{"formula": "Sr8GaAl2", "sg": "C2/m", "xc": "r2SCAN", "intraband plasma frequency [eV]": 1.30, "vF,rms [×10⁵ m/s]": 3.00, "ρ0 × λ [×10⁻¹⁶ Ω m²]": 94.5, "plasma frequency along the direction where it is lowest [eV]": 0.92, "Drude plasma energy (maximum over directions) [eV]": 1.58, "resistivity × MFP along the best axis [×10⁻¹⁶ Ω m²]": 66.3}
{"formula": "tetragonal Os₂DySi₂", "sg": "No. 139", "xc": "r2SCAN", "intraband plasma frequency [eV]": 4.86, "vF,rms [×10⁵ m/s]": 5.47, "ρ0 × λ [×10⁻¹⁶ Ω m²]": 11.9, "plasma frequency along the direction where it is lowest [eV]": 4.41, "Drude plasma energy (maximum over directions) [eV]": 5.66, "resistivity × MFP along the best axis [×10⁻¹⁶ Ω m²]": 9.09}
{"formula": "rhombohedral Ni₄Sc₃Y", "sg": "No. 166", "xc": "r2SCAN", "intraband plasma frequency [eV]": 4.65, "vF,rms [×10⁵ m/s]": 4.52, "ρ0 × λ [×10⁻¹⁶ Ω m²]": 11.0, "plasma frequency along the direction where it is lowest [eV]": 4.42, "Drude plasma energy (maximum over directions) [eV]": 4.76, "resistivity × MFP along the best axis [×10⁻¹⁶ Ω m²]": 10.6}
{"formula": "tetragonal Zn₂PtBaP", "sg": "No. 107", "xc": "r2SCAN", "intraband plasma frequency [eV]": 4.72, "vF,rms [×10⁵ m/s]": 7.50, "ρ0 × λ [×10⁻¹⁶ Ω m²]": 16.8, "plasma frequency along the direction where it is lowest [eV]": 4.52, "Drude plasma energy (maximum over directions) [eV]": 5.11, "resistivity × MFP along the best axis [×10⁻¹⁶ Ω m²]": 15.0}